Compound & Symmetry & System & Functional & Remark & Result \\
\hline
Mo & Im-3m, cubic & Si_Mo–Cl_Mo defect pair, 108-site supercell, 3.25 Å apart, on lattice sites 3.15 Å apart, sharing 2 host neighbours & RPBE on rescaled r²SCAN geometries & the same calculation in r2SCAN missed its lab check on indium's pairs in Cu and Ag; may not be converged with the k-mesh & binding energy (positive if they attract) 0.038 eV \\
Cu & Fm-3m, cubic & Ni_Cu–F_Cu defect pair, 108-site supercell, 4.33 Å apart, on lattice sites 4.37 Å apart, sharing 1 host neighbour & PBEsol on rescaled r²SCAN geometries & the same calculation in r2SCAN missed its lab check on indium's pairs in Cu and Ag & binding energy (positive if they attract) -0.003 eV \\
Al & Fm-3m, cubic & Cu_Al-O_i pair, 108-site supercell & PBEsol on rescaled r²SCAN geometries & not checked against measurements; may not be converged with the k-mesh & binding energy (of the most stable configuration found, positive if they attract) 0.020 eV \\
Ru & P63/mmc, hexagonal & interstitial-interstitial N–O complex, 96-site supercell, 3.16 Å apart, sharing 1 host neighbour, N beside 6 Ru, O beside 4 Ru & r²SCAN & not checked against measurements & binding energy (positive if they attract) -0.160 eV \\
NiSi & Pnma, orthorhombic & Pt_Ni-H_i pair, MnP type structure, 96-site supercell, 3.38 Å apart, sharing 1 host neighbour, H beside 3 Ni and 2 Si & r²SCAN & not checked against measurements & binding energy (positive if they attract) 0.026 eV \\